Computed values

With r2SCAN + T-matrix, we obtain for an aluminum interstitial defect (Al(i)) in 4H-SiC (4H structure, net charge +3) (remark: not checked against measurements; the defect's scattering is probably a little low; a charged defect's resonance can depend on the cell's size) a lowest resonant phonon-scattering frequency (sharp or broad, from the scattering phase shifts) of 8.8 THz.